Relaxed structures from a DFT study of Zr(NMe2)4 adsorbed on bare Cu2O(111)

They can include metastable forms and reference structures, such as a clean host or a free molecule. Learned potentials proposed many of the starting structures, and made any amorphous part.

A slab (C8Cu64H24N4O32Zr), relaxed in r2SCAN+rVV10 with the first 48 atoms held:
133
Lattice="11.9648 0 0 -5.9824 10.3618 0 0 0 33" pbc="T T F"
O 3.5 1.739 5
O 9.482 1.739 5
O 0.509 6.92 5
O 6.491 6.92 5
Cu -1.04 2.603 5.627
Cu 4.942 2.603 5.627
Cu -4.031 7.784 5.627
Cu 1.951 7.784 5.627
Cu 3.378 0.077 5.687
Cu 9.361 0.077 5.687
Cu 2.124 2.662 5.716
Cu 8.107 2.662 5.716
Cu 0.387 5.258 5.687
Cu 6.369 5.258 5.687
Cu -0.867 7.843 5.716
Cu 5.116 7.843 5.716
O 0.505 3.472 6.111
O 6.487 3.472 6.111
O -2.486 8.653 6.111
O 3.496 8.653 6.111
Cu -2.011 4.684 6.224
Cu 3.971 4.684 6.224
Cu -5.002 9.865 6.224
Cu 0.98 9.865 6.224
O -0.15 0.395 7.472
O 5.833 0.395 7.472
O -3.141 5.576 7.472
O 2.841 5.576 7.472
Cu 0.05 3.676 7.914
Cu 6.032 3.676 7.914
Cu -2.941 8.857 7.914
Cu 3.041 8.857 7.914
Cu 1.334 1.229 8.211
Cu 4.325 1.218 8.158
Cu 7.316 1.229 8.211
Cu 10.307 1.218 8.158
Cu -1.658 6.41 8.211
Cu 1.334 6.399 8.158
Cu 4.325 6.41 8.211
Cu 7.316 6.399 8.158
Cu 2.772 3.872 8.253
Cu 8.754 3.872 8.253
Cu -0.219 9.053 8.253
Cu 5.763 9.053 8.253
O 2.842 2.11 8.836
O 8.824 2.11 8.836
O -0.149 7.291 8.836
O 5.833 7.291 8.836
O -0.352 3.707 9.732
O 5.805 3.986 9.736
O -3.181 8.987 9.757
O 2.818 9.01 9.762
Cu 4.206 4.711 10.337
Cu 1.306 9.951 10.295
Cu 5.813 2.262 10.424
Cu 1.143 4.568 10.418
Cu 2.728 7.256 10.362
Cu -1.704 9.943 10.367
Cu -0.253 2.007 10.474
Cu -1.76 4.644 10.501
Cu 7.309 4.775 10.503
Cu -3.133 7.292 10.541
Cu 4.315 9.829 10.507
Cu -4.638 9.873 10.513
Cu 8.644 1.968 10.64
Cu 2.905 2.168 10.659
Cu -0.085 7.166 10.657
Cu 5.961 7.407 10.665
O 5.785 0.497 10.956
O 2.633 5.501 10.965
O -0.178 0.316 11.233
O -3.164 5.578 11.278
O 8.522 1.861 12.464
O 2.961 2.278 12.487
Cu 10.162 2.758 12.528
Cu 3.59 5.902 12.542
O 0.033 7 12.486
O 6.097 7.569 12.502
Cu 0.222 9.916 12.547
Cu 3.126 0.445 12.749
Cu 1.243 2.923 12.687
Cu 7.147 3.085 12.716
Cu -0.19 5.179 12.679
Cu 4.409 3.365 12.834
Cu -1.396 8.116 12.845
Cu -4.255 8.384 12.838
Cu 8.649 0.073 12.905
Cu 5.96 5.797 12.958
Cu 1.541 7.918 12.999
Cu 4.424 8.177 12.97
Cu -0.104 0.607 13.074
Cu -2.829 5.209 13.084
O -0.344 3.504 13.477
O 5.891 4.109 13.54
O -2.737 9.142 13.451
O 2.917 8.831 13.709
H 7.532 2.053 14.801
H 1.873 1.915 14.943
N -2.426 4.958 14.94
H -0.631 6.113 14.942
N -0.015 0.922 14.959
H 1.98 0.165 15.174
H 1.436 4.269 15.19
H -2.104 7.063 15.199
Zr -1.134 2.959 15.342
H 5.966 9.185 15.337
C 1.385 1.056 15.414
H 7.574 4.255 15.353
C -1.618 6.101 15.415
H 4.367 9.955 15.388
H 7.797 5.986 15.614
C 5.419 10.092 15.635
H 7.717 0.563 15.746
C 8.279 5.002 15.708
C 7.824 1.659 15.777
N 9.174 2.044 16.102
C 1.314 4.414 16.268
H 1.416 1.204 16.503
H 7.109 2.043 16.518
H 1.329 5.497 16.458
H -1.469 6.039 16.502
H 5.524 10.179 16.725
N 0.08 3.811 16.752
H 2.194 3.975 16.758
H 8.47 4.83 16.779
C 9.532 1.601 17.438
H 9.383 0.519 17.557
H 10.595 1.786 17.652
H 8.945 2.115 18.213
C -0.089 4.071 18.165
H -0.022 5.148 18.373
H -1.062 3.73 18.521
H 0.689 3.577 18.766

A slab (C8Cu64H24N4O32Zr), relaxed in r2SCAN+rVV10 with the first 48 atoms held:
133
Lattice="11.9648 0 0 -5.9824 10.3618 0 0 0 33" pbc="T T F"
O 3.5 1.739 5
O 9.482 1.739 5
O 0.509 6.92 5
O 6.491 6.92 5
Cu -1.04 2.603 5.627
Cu 4.942 2.603 5.627
Cu -4.031 7.784 5.627
Cu 1.951 7.784 5.627
Cu 3.378 0.077 5.687
Cu 9.361 0.077 5.687
Cu 2.124 2.662 5.716
Cu 8.107 2.662 5.716
Cu 0.387 5.258 5.687
Cu 6.369 5.258 5.687
Cu -0.867 7.843 5.716
Cu 5.116 7.843 5.716
O 0.505 3.472 6.111
O 6.487 3.472 6.111
O -2.486 8.653 6.111
O 3.496 8.653 6.111
Cu -2.011 4.684 6.224
Cu 3.971 4.684 6.224
Cu -5.002 9.865 6.224
Cu 0.98 9.865 6.224
O -0.15 0.395 7.472
O 5.833 0.395 7.472
O -3.141 5.576 7.472
O 2.841 5.576 7.472
Cu 0.05 3.676 7.914
Cu 6.032 3.676 7.914
Cu -2.941 8.857 7.914
Cu 3.041 8.857 7.914
Cu 1.334 1.229 8.211
Cu 4.325 1.218 8.158
Cu 7.316 1.229 8.211
Cu 10.307 1.218 8.158
Cu -1.658 6.41 8.211
Cu 1.334 6.399 8.158
Cu 4.325 6.41 8.211
Cu 7.316 6.399 8.158
Cu 2.772 3.872 8.253
Cu 8.754 3.872 8.253
Cu -0.219 9.053 8.253
Cu 5.763 9.053 8.253
O 2.842 2.11 8.836
O 8.824 2.11 8.836
O -0.149 7.291 8.836
O 5.833 7.291 8.836
O -0.267 3.94 9.728
O 2.754 9.104 9.734
O 5.731 3.687 9.753
O -3.222 8.832 9.756
Cu 4.272 4.669 10.338
Cu 1.255 4.806 10.342
Cu -4.667 9.851 10.316
Cu 4.28 9.977 10.338
Cu -0.214 2.212 10.399
Cu 2.786 7.384 10.414
Cu 5.714 1.966 10.458
Cu 7.215 4.521 10.506
Cu -1.771 4.685 10.537
Cu -3.259 7.129 10.53
Cu -1.758 9.702 10.514
Cu 1.24 9.847 10.511
Cu 2.742 1.851 10.646
Cu 5.721 7.049 10.646
Cu 8.89 2.035 10.658
Cu -0.179 7.274 10.669
O -0.151 0.455 10.943
O 2.809 5.627 10.958
O 5.686 0.267 11.21
O 8.651 5.416 11.28
Cu 5.819 9.663 12.445
O 2.623 1.581 12.467
O 8.931 1.984 12.489
Cu 7.182 2.711 12.472
Cu 2.831 4.566 12.515
O 5.58 6.701 12.452
O -0.142 7.268 12.505
Cu -1.488 2.994 12.69
Cu 8.993 0.164 12.794
Cu 5.475 4.888 12.806
Cu 0.008 5.457 12.811
Cu -1.829 7.95 12.807
Cu 1.449 8.154 12.786
Cu -3.53 10.133 12.833
Cu 4.151 2.518 12.923
Cu 1.29 2.759 12.894
Cu 7.103 7.652 12.912
Cu 4.249 7.87 12.906
Cu 5.777 0.361 13.065
Cu 8.257 5.032 13.066
O -0.05 3.785 13.475
O -3.394 8.477 13.547
O 2.926 8.886 13.538
O 5.718 3.232 13.618
H 10.151 1.982 14.738
N 7.922 4.693 14.918
N 5.749 0.547 14.964
H 6.055 5.72 15.049
H 3.81 1.436 15.068
H -2.007 4.128 15.192
H -0.107 8.795 15.215
H -2.177 10.033 15.194
Zr 6.787 2.613 15.35
H 7.476 6.759 15.277
H 1.449 9.648 15.27
C 4.361 0.578 15.469
H 4.062 3.747 15.516
H -2.338 5.836 15.501
C 7.063 5.76 15.475
H 10.083 0.441 15.608
C -2.74 4.818 15.606
C 0.399 9.711 15.553
C 9.896 1.522 15.695
N 8.523 1.788 16.046
H 10.587 1.925 16.45
H 4.359 0.662 16.565
C 4.314 3.871 16.573
H 6.97 5.647 16.563
H 0.319 9.732 16.648
H 9.12 4.612 16.681
H 4.255 4.944 16.803
N 5.636 3.344 16.872
H 3.537 3.361 17.161
C 8.218 1.215 17.348
H 8.448 0.142 17.376
H 7.151 1.309 17.593
H 8.785 1.707 18.152
C 5.976 3.588 18.259
H 7.014 3.328 18.469
H 5.847 4.652 18.506
H 5.333 3.016 18.944

A slab (C8Cu64H24N4O32Zr), relaxed in r2SCAN+rVV10 with the first 48 atoms held:
133
Lattice="11.9648 0 0 -5.9824 10.3618 0 0 0 33" pbc="T T F"
O 3.5 1.739 5
O 9.482 1.739 5
O 0.509 6.92 5
O 6.491 6.92 5
Cu -1.04 2.603 5.627
Cu 4.942 2.603 5.627
Cu -4.031 7.784 5.627
Cu 1.951 7.784 5.627
Cu 3.378 0.077 5.687
Cu 9.361 0.077 5.687
Cu 2.124 2.662 5.716
Cu 8.107 2.662 5.716
Cu 0.387 5.258 5.687
Cu 6.369 5.258 5.687
Cu -0.867 7.843 5.716
Cu 5.116 7.843 5.716
O 0.505 3.472 6.111
O 6.487 3.472 6.111
O -2.486 8.653 6.111
O 3.496 8.653 6.111
Cu -2.011 4.684 6.224
Cu 3.971 4.684 6.224
Cu -5.002 9.865 6.224
Cu 0.98 9.865 6.224
O -0.15 0.395 7.472
O 5.833 0.395 7.472
O -3.141 5.576 7.472
O 2.841 5.576 7.472
Cu 0.05 3.676 7.914
Cu 6.032 3.676 7.914
Cu -2.941 8.857 7.914
Cu 3.041 8.857 7.914
Cu 1.334 1.229 8.211
Cu 4.325 1.218 8.158
Cu 7.316 1.229 8.211
Cu 10.307 1.218 8.158
Cu -1.658 6.41 8.211
Cu 1.334 6.399 8.158
Cu 4.325 6.41 8.211
Cu 7.316 6.399 8.158
Cu 2.772 3.872 8.253
Cu 8.754 3.872 8.253
Cu -0.219 9.053 8.253
Cu 5.763 9.053 8.253
O 2.842 2.11 8.836
O 8.824 2.11 8.836
O -0.149 7.291 8.836
O 5.833 7.291 8.836
O -0.289 3.67 9.745
O 5.729 3.991 9.722
O -3.188 9.045 9.755
O 2.82 8.995 9.762
Cu 1.321 9.933 10.33
Cu 5.787 2.274 10.421
Cu -1.723 4.612 10.442
Cu 1.177 4.565 10.441
Cu 4.156 4.73 10.37
Cu 7.264 4.766 10.417
Cu -3.159 7.312 10.411
Cu 2.725 7.258 10.407
Cu -1.696 9.969 10.361
Cu -0.222 1.968 10.491
Cu 4.313 9.814 10.522
Cu -4.655 9.879 10.525
Cu 8.66 1.982 10.647
Cu 2.921 2.11 10.664
Cu -0.151 7.152 10.658
Cu 5.949 7.418 10.66
O 5.804 0.506 10.938
O 2.616 5.529 11.063
O -3.168 5.578 11.073
O 11.782 0.283 11.28
O 8.518 1.855 12.474
O 3.047 2.167 12.493
O -0.121 6.983 12.493
O 6.094 7.573 12.496
Cu 10.147 2.72 12.637
Cu 0.003 9.915 12.557
Cu 1.334 2.834 12.705
Cu 3.624 5.781 12.653
Cu 8.551 0.033 12.812
Cu 7.149 3.048 12.75
Cu 4.489 3.304 12.777
Cu -0.306 5.189 12.77
Cu 3.204 0.363 12.884
Cu 6.037 5.798 12.947
Cu -3.038 5.861 12.923
Cu 1.392 7.927 12.946
Cu 4.388 8.155 12.895
Cu -1.51 8.056 13.031
Cu -4.234 8.279 12.95
Cu -0.25 0.603 13.112
O -0.294 3.462 13.359
O 5.93 4.118 13.542
O 2.84 8.77 13.585
O -2.804 9.104 13.69
H 2.97 5.368 14.448
H 8.949 4.007 14.513
H -2.794 5.859 14.591
N -0.325 0.951 14.991
H 3.904 3.158 15.038
H 9.572 1.432 15.145
H 1.389 5.826 15.13
C -2.717 4.83 15.172
H 3.928 10.069 15.249
H 1.631 0.181 15.29
C 2.281 5.226 15.336
C 10.288 0.695 15.535
Zr 0.027 3.143 15.533
N 1.967 3.842 15.529
H 6.331 9.361 15.517
C 0.619 0.051 15.68
N -1.435 4.663 15.72
C 3.14 3.05 15.826
H 2.894 1.987 15.895
H 8.447 4.982 15.911
H -1.049 6.699 16.149
H 2.818 5.67 16.187
H 10.3 0.764 16.628
C -1.108 5.723 16.657
H 0.615 0.237 16.762
H 3.609 3.356 16.773
H -0.143 5.532 17.135
H -1.859 5.808 17.456
N -0.179 2.726 17.577
H 9.71 3.054 17.659
H 1.856 2.327 17.95
C -1.425 2.773 18.311
C 0.902 2.384 18.475
H 10.294 1.802 18.771
H 0.736 1.412 18.968
H -1.377 3.505 19.133
H 1.009 3.131 19.278

The free adsorbate (C8H24N4Zr), relaxed in r2SCAN+rVV10:
37
C8H24N4Zr
Zr -0.037 -0.016 -0.012
C 1.871 2.003 1.224
N 0.938 0.942 1.537
C 0.786 0.759 2.962
H 1.564 2.964 1.665
H 2.884 1.783 1.595
H 1.942 2.151 0.141
H 1.739 0.492 3.443
H 0.069 -0.037 3.175
H 0.422 1.674 3.455
C 0.805 -2.515 -1.604
N 1.265 -1.307 -0.952
C 2.707 -1.209 -0.956
H 1.21 -3.421 -1.125
H -0.287 -2.581 -1.57
H 1.106 -2.547 -2.662
H 3.033 -0.298 -0.448
H 3.109 -1.185 -1.98
H 3.178 -2.061 -0.443
C -1.335 -2.167 1.515
N -1.68 -1.038 0.678
C -3.101 -0.913 0.469
H -0.244 -2.249 1.629
H -1.684 -3.121 1.09
H -1.759 -2.081 2.527
H -3.316 -0.055 -0.171
H -3.523 -1.807 -0.015
H -3.642 -0.774 1.416
C -1.395 2.469 -0.83
N -0.621 1.384 -1.396
C -0.348 1.573 -2.8
H -1.564 2.309 0.243
H -0.886 3.44 -0.935
H -2.383 2.562 -1.304
H 0.244 0.741 -3.185
H -1.275 1.633 -3.389
H 0.211 2.504 -2.986

A slab (C8Cu64H24N4O32Zr), relaxed in r2SCAN+rVV10 with the first 48 atoms held:
133
Lattice="11.9648 0 0 -5.9824 10.3618 0 0 0 33" pbc="T T F"
O 3.5 1.739 5
O 9.482 1.739 5
O 0.509 6.92 5
O 6.491 6.92 5
Cu -1.04 2.603 5.627
Cu 4.942 2.603 5.627
Cu -4.031 7.784 5.627
Cu 1.951 7.784 5.627
Cu 3.378 0.077 5.687
Cu 9.361 0.077 5.687
Cu 2.124 2.662 5.716
Cu 8.107 2.662 5.716
Cu 0.387 5.258 5.687
Cu 6.369 5.258 5.687
Cu -0.867 7.843 5.716
Cu 5.116 7.843 5.716
O 0.505 3.472 6.111
O 6.487 3.472 6.111
O -2.486 8.653 6.111
O 3.496 8.653 6.111
Cu -2.011 4.684 6.224
Cu 3.971 4.684 6.224
Cu -5.002 9.865 6.224
Cu 0.98 9.865 6.224
O -0.15 0.395 7.472
O 5.833 0.395 7.472
O -3.141 5.576 7.472
O 2.841 5.576 7.472
Cu 0.05 3.676 7.914
Cu 6.032 3.676 7.914
Cu -2.941 8.857 7.914
Cu 3.041 8.857 7.914
Cu 1.334 1.229 8.211
Cu 4.325 1.218 8.158
Cu 7.316 1.229 8.211
Cu 10.307 1.218 8.158
Cu -1.658 6.41 8.211
Cu 1.334 6.399 8.158
Cu 4.325 6.41 8.211
Cu 7.316 6.399 8.158
Cu 2.772 3.872 8.253
Cu 8.754 3.872 8.253
Cu -0.219 9.053 8.253
Cu 5.763 9.053 8.253
O 2.842 2.11 8.836
O 8.824 2.11 8.836
O -0.149 7.291 8.836
O 5.833 7.291 8.836
O 2.634 8.885 9.731
O -3.175 9.167 9.735
O -0.18 3.824 9.761
O 5.79 3.801 9.758
Cu -1.689 4.771 10.294
Cu -4.774 9.889 10.337
Cu -0.271 2.071 10.364
Cu 7.265 4.761 10.366
Cu -3.166 7.442 10.423
Cu 4.126 9.744 10.423
Cu 5.838 2.107 10.543
Cu 1.318 4.643 10.504
Cu 4.334 4.688 10.513
Cu 2.736 7.186 10.476
Cu 1.227 9.82 10.505
Cu -1.67 9.954 10.501
Cu -0.33 7.145 10.639
Cu 8.874 1.971 10.658
Cu 2.967 2.224 10.665
Cu 5.88 7.343 10.66
O 11.598 0.315 10.965
O -3.194 5.677 10.956
O 2.809 5.492 11.228
O 5.805 0.392 11.28
Cu 0.584 0.708 12.547
O 8.982 1.792 12.486
O 3.094 2.382 12.504
Cu 9.177 4.714 12.537
O -0.452 7.038 12.463
O 5.928 7.448 12.489
Cu 1.193 7.938 12.515
Cu 4.212 8.091 12.713
Cu -1.833 8.263 12.695
Cu 2.781 10.335 12.702
Cu 7.562 2.917 12.849
Cu 4.708 3.196 12.837
Cu 6.102 5.616 12.75
Cu -4.585 8.533 12.827
Cu 2.956 0.608 12.95
Cu -0.337 5.244 12.888
Cu -1.474 2.716 12.991
Cu 1.415 2.986 12.958
Cu 6.114 -0.001 13.086
Cu 2.855 5.767 13.071
O 6.226 3.952 13.452
O 2.632 8.667 13.518
O -3.098 9.277 13.521
O -0.098 3.636 13.689
H -1.542 7.229 14.75
N 0.516 10.096 14.944
H 8.307 0.868 14.955
N 2.926 6.062 14.959
H 4.801 7.078 14.96
H 6.843 1.836 15.205
H 4.929 5.328 15.174
H 2.951 3.96 15.316
Zr 1.778 8.081 15.345
H 4.346 9.406 15.305
C 7.317 0.868 15.423
H 1.341 4.708 15.369
C 4.323 6.209 15.421
H -1.456 9.411 15.354
H 4.767 0.778 15.621
C 2.391 4.857 15.621
H -1.377 5.707 15.647
C -1.255 6.8 15.713
C -0.743 10.15 15.711
N 0.1 7.158 16.052
C 4.19 9.522 16.383
H 7.461 0.803 16.51
H 4.347 6.347 16.511
H -1.965 7.171 16.466
H 10.178 0.238 16.601
H 2.491 4.934 16.712
N 2.943 8.905 16.812
H -0.554 9.974 16.781
H 5.055 9.073 16.89
C 0.441 6.668 17.376
H 0.286 5.584 17.458
H 1.501 6.842 17.61
H -0.155 7.16 18.16
C 2.727 9.134 18.224
H 1.747 8.778 18.541
H 2.78 10.208 18.456
H 3.491 8.634 18.838

A slab (C8Cu64H24N4O32Zr), relaxed in r2SCAN+rVV10 with the first 48 atoms held:
133
Lattice="11.9648 0 0 -5.9824 10.3618 0 0 0 33" pbc="T T F"
O 3.5 1.739 5
O 9.482 1.739 5
O 0.509 6.92 5
O 6.491 6.92 5
Cu -1.04 2.603 5.627
Cu 4.942 2.603 5.627
Cu -4.031 7.784 5.627
Cu 1.951 7.784 5.627
Cu 3.378 0.077 5.687
Cu 9.361 0.077 5.687
Cu 2.124 2.662 5.716
Cu 8.107 2.662 5.716
Cu 0.387 5.258 5.687
Cu 6.369 5.258 5.687
Cu -0.867 7.843 5.716
Cu 5.116 7.843 5.716
O 0.505 3.472 6.111
O 6.487 3.472 6.111
O -2.486 8.653 6.111
O 3.496 8.653 6.111
Cu -2.011 4.684 6.224
Cu 3.971 4.684 6.224
Cu -5.002 9.865 6.224
Cu 0.98 9.865 6.224
O -0.15 0.395 7.472
O 5.833 0.395 7.472
O -3.141 5.576 7.472
O 2.841 5.576 7.472
Cu 0.05 3.676 7.914
Cu 6.032 3.676 7.914
Cu -2.941 8.857 7.914
Cu 3.041 8.857 7.914
Cu 1.334 1.229 8.211
Cu 4.325 1.218 8.158
Cu 7.316 1.229 8.211
Cu 10.307 1.218 8.158
Cu -1.658 6.41 8.211
Cu 1.334 6.399 8.158
Cu 4.325 6.41 8.211
Cu 7.316 6.399 8.158
Cu 2.772 3.872 8.253
Cu 8.754 3.872 8.253
Cu -0.219 9.053 8.253
Cu 5.763 9.053 8.253
O 2.842 2.11 8.836
O 8.824 2.11 8.836
O -0.149 7.291 8.836
O 5.833 7.291 8.836
O 5.74 3.917 9.73
O -3.26 9.118 9.731
O -0.222 3.66 9.758
O 2.736 8.865 9.752
Cu -1.671 4.679 10.308
Cu 7.263 4.795 10.339
Cu 1.28 9.842 10.347
Cu -1.735 9.979 10.34
Cu 5.772 2.193 10.405
Cu -3.207 7.395 10.405
Cu -0.259 1.953 10.524
Cu 1.242 4.522 10.526
Cu 4.229 4.67 10.502
Cu 2.722 7.148 10.468
Cu 4.219 9.709 10.496
Cu -4.763 9.857 10.547
Cu 8.715 1.876 10.644
Cu -0.238 7.034 10.648
Cu 2.797 2.055 10.669
Cu 5.897 7.259 10.661
O -3.148 5.636 10.934
O 5.8 0.438 10.96
O 2.701 5.449 11.22
O 11.638 0.239 11.271
Cu 8.864 4.497 12.444
O 8.578 1.552 12.453
O 2.837 1.998 12.506
O -0.343 6.759 12.469
O 5.918 7.224 12.495
Cu 4.175 7.961 12.483
Cu -0.221 9.739 12.516
Cu 5.932 5.381 12.679
Cu 1.169 2.724 12.808
Cu 7.229 2.723 12.838
Cu 4.401 2.935 12.755
Cu -0.516 4.954 12.85
Cu -4.478 8.147 12.791
Cu 2.454 10.099 12.795
Cu 3.019 0.194 12.851
Cu 10.115 2.486 12.91
Cu 1.168 7.717 12.938
Cu -1.692 7.898 12.951
Cu 2.936 5.593 13.062
Cu 5.208 10.316 13.063
O 5.88 3.732 13.418
O -0.376 3.297 13.554
O 2.712 8.462 13.643
O -3.029 8.904 13.574
H 6.521 5.866 14.797
N 2.979 5.863 14.947
N 4.909 10.1 14.943
H 9.005 0.726 15.074
H 0.997 6.659 15.057
H 0.675 0.931 15.21
H 1.079 4.893 15.177
H -5.022 9.539 15.214
H 10.401 1.794 15.303
H 4.704 4.658 15.253
Zr 3.879 8.018 15.371
C 10.011 0.786 15.501
H 3.172 3.807 15.472
C 1.589 5.826 15.453
H 1.309 9.514 15.524
C -5.715 10.322 15.526
C 3.69 4.764 15.629
H 7.646 6.918 15.673
C 6.705 6.353 15.757
N 5.606 7.214 16.122
H 6.856 5.559 16.504
H 1.579 5.906 16.549
H 9.923 0.669 16.59
C 1.348 9.212 16.574
H -5.763 10.34 16.622
H 3.73 4.946 16.714
H 0.457 8.601 16.776
N 2.566 8.475 16.868
H 1.274 10.122 17.187
C 5.844 7.795 17.434
H 6.823 8.29 17.478
H 5.096 8.559 17.683
H 5.815 7.033 18.227
C 2.568 8.015 18.241
H 3.398 7.334 18.433
H 1.639 7.475 18.47
H 2.64 8.852 18.952

The free adsorbate (C8H24N4Zr), relaxed in r2SCAN+rVV10:
37
C8H24N4Zr
Zr -0.025 -0.009 -0.008
C -3.097 -0.898 0.397
N -1.682 -1.042 0.635
C -1.366 -2.203 1.44
H -3.514 -1.772 -0.126
H -3.659 -0.787 1.336
H -3.291 -0.018 -0.219
H -1.813 -2.146 2.444
H -0.28 -2.299 1.576
H -1.715 -3.137 0.975
C 2.742 -1.267 -0.862
N 1.3 -1.278 -0.944
C 0.809 -2.404 -1.711
H 3.088 -0.417 -0.269
H 3.134 -2.182 -0.392
H 3.205 -1.193 -1.858
H 1.131 -3.366 -1.283
H 1.168 -2.376 -2.751
H -0.285 -2.405 -1.74
C -1.385 2.485 -0.808
N -0.598 1.411 -1.377
C -0.312 1.618 -2.776
H -1.566 2.311 0.261
H -2.369 2.576 -1.292
H -0.882 3.46 -0.896
H 0.288 0.793 -3.165
H -1.233 1.681 -3.374
H 0.246 2.552 -2.946
C 0.732 0.711 3.002
N 0.92 0.905 1.584
C 1.87 1.96 1.301
H 0.004 -0.081 3.189
H 1.671 0.43 3.503
H 0.365 1.624 3.496
H 1.971 2.113 0.22
H 1.561 2.922 1.739
H 2.871 1.728 1.696
